Calculated properties

According to GGA-PBEsol, Ti4PtNi3Si4 (space group Pm) has a density of states N(E) averaged over approximately E_F ± 0.4 eV of 0.507 states/eV per atom.